Simulation summary

GeN4Si2 (Cc, monoclinic), under uniaxial strain of +1% in the [010] direction, other dimensions fixed by GGA-PBE → nearest-neighbor distance averaged over all atoms 1.767 Å, min. Si–1NN distance 1.732 Å, distance from silicon to the furthest atom in its first coordination sphere 1.792 Å